At the PBEsol on HSE06 geometries level, Al on Si's site next to a vacancy of Si in diamond cubic Si (space group Fd-3m) (charge 0, spin 1/2, about C2h symmetry, nucleus: Si with 4 Si at 2.34 to 2.36 Å, 2.36 Å from the atom with the most spin, mean of 4 alike) (remark: sensitive to the k-mesh; the isotropic part lacks core polarization) shows an isotropic ²⁹Si hyperfine coupling a of -5.17 MHz and an axial ²⁹Si hyperfine coupling b (A∥ = a + 2b) of -2.16 MHz.